Simulation summary

crystal  space group  functional  calculated bandgap [eV]
CsAsSe2  Pbca, no. 61  r2SCAN+rVV10  1.6